DFT results

Q: What does r2SCAN meta-GGA give for Ca_Hf-Zr_Hf in monoclinic HfO2 [No. 14] (charge -2, atom: Ca with 7 O at 2.20 to 2.40 Å, part of the defect)?
A: The ground-state q_Bader(Ca) is 1.56 e.